Calculated properties

Task: estimate the r2SCAN ΔSCF result for an O atom (of a hydroxyl; neighbours Zn at 2.04 Å (which has 4 O), In at 2.29 Å (6 O), In at 2.45 Å (6 O); H at 0.986 Å; 0.99 Å from the defect) at interstitial H (charge -1; as a hydroxyl; nearest metals Zn at 2.4 Å, Ga at 2.7 Å, In at 2.8 Å, In at 2.9 Å and Zn at 3.3 Å) in glassy InGaZnO4 (remark: a learned potential made the glass; metals trap two of the electrons, and in HSE06 such forms are almost never as stable as charge +1; includes a lasting rearrangement of the glass; without the cell's charged background, about 0.2 eV higher per unit of positive charge).
Answer: O 1s core-level binding energy shift relative to the O average in the defect-free film 0.80 eV